DFT results

Crystal  System  Theory  Remark  Result
isolated neutral Li–Cs diatomic system  energy: CM frame, scattering: classical, potential: repulsive part, state: lowest found  scalar-relativistic CCSD(T)  not checked against measurements; less sure, as one determinant describes the pair poorly  momentum-transfer cross section at 100 eV 2.57 Å²; momentum-transfer cross section at 300 eV 1.29 Å²; momentum-transfer cross section at 1000 eV 0.529 Å²; momentum-transfer cross section at 3000 eV 0.208 Å²
the first transition state in the aqueous cleavage of the Si-Si bond of Si(SiH3)3-SiH3 (a cluster model of silicon) by F⁻  3 further explicit waters, etchant at 1 mol/L, direct path with no adduct; at this point: Si-F forms and Si-Si breaks  ωB97M-V/SMD//B3LYP-D4  -  Si–Si(leaving group) Wiberg bond index 0.21; IAO charge on the central Si atom 0.51 e; leaving Si atom charge (IAO) -0.21 e; Wiberg bond order of the Si–F bond being formed 0.55